Simulation summary

Task: estimate the optB86b-vdW result for the point defect Fe(Cu) in Cu1 Mg6 Pd2 (space group P3̄m1) (substituted fraction x = 1/4).
Answer: density of states within about 0.4 eV of the Fermi level 0.421 states/eV per atom, spin polarisation near the Fermi level -18.21 %, net spin moment of the cell 2.221 μB and largest spin moment on one atom 2.399 μB

Q: What does vdW-DF-cx give for the (112̄0) face of Ag1 Co2 Cu1 (space group R3m) (7.8 Å thick film)?
A: The work function is 4.4 eV.

Q: What does mTASK give for the (110) face of Cd1 Sn4 Te5 (space group I4) (13.9 Å thick film)?
A: The ionization energy is 4.0 eV.

Q: What does HSE06+D3(BJ) give for W3Mo2S7Se3 (space group Cm) (remark: doubtful)?
A: The mean electron effective mass is 0.59 m_e.

Task: estimate the DFT-HSE06 result for Ca1 F1 Se2 Y1 (space group P4/nmm) (remark: doubtful: it includes the strain energy of another functional's geometry).
Answer: formation energy -2.7 eV/atom

Q: What does PET-MAD-S 1.6 (machine-learned potential) give for the point defect V(Al)⁰ (site 1 of 3) in Al3 Zr1 (space group C2/m) (32-site supercell, μ_Al at the Al-rich limit)?
A: The formation energy is 1.5 eV.

Q: What does DFT-r2SCAN give for S substituting for Se (next to 3 Na, 2 Sc and 1 Y) in Na2YScSe4 (space group P2/m) (4.17% S)?
A: The calculated widest gap near the Fermi level is 1.882 eV and the calculated gap between filled and empty levels is 1.882 eV.

Q: What does DFT-r2SCAN give for the (010) face of As4 Ba3 Mg2 (space group C2/m) (9.1 Å thick film)?
A: The surface energy is 0.8 J/m2.

Task: estimate the HISS result for the (100) face of C4 Ta1 Zr4 (space group I4/m) (7.3 Å thick film).
Answer: calculated band gap 0.0 eV

Q: What does DFT-r2SCAN give for the (110) face of FeB-type ZrSi (9.9 Å thick film)?
A: The work function is 4.0 eV.

Q: What does DFT-r2SCAN give for the point defect La(Hf) (site 3 of 3) in ordered Hf₀.₇₅Ti₀.₂₅O₂ (space group Pm) (substituted fraction x = 1/12)?
A: The net spin moment of the cell is 1 μB and the largest spin moment on one atom is 0.468 μB.

Q: What does vdW-DF3-opt1 give for the point defect Bi(W) in Mo1 Nb1 S8 W2 (space group Imm2) (substituted fraction x = 1/4)?
A: The density of states within about 0.4 eV of the Fermi level is 0.415 states/eV per atom.

Q: What does DFT-HSE06 give for an ultrathin sheet of Hf1 S1 Te1?
A: The electron affinity is 4.7 eV.

Task: estimate the DFT-r2SCAN result for ordered Zn₀.₄Hg₀.₆Se₀.₂Te₀.₈ (space group C2) (remark: doubtful: the gap is so narrow that the bands may be inverted).
Answer: mean electron effective mass 0.03 m_e

Task: estimate the DFT-PBEsol result for the point defect Co(Fe) in Al1 Fe2 Ge1 (space group Fm3̄m) (substituted fraction x = 1/16).
Answer: lattice constant a 5.654 Å, mean distance from the doped site to its 8 nearest neighbours 2.460 Å and change in volume per atom -0.043 %

Q: What does HSEsol give for the point defect K(Sr) in As2 Co1 Ru1 Sr1 (space group I4̄m2) (substituted fraction x = 1/5)?
A: The density of states within about 0.4 eV of the Fermi level is 0.248 states/eV per atom.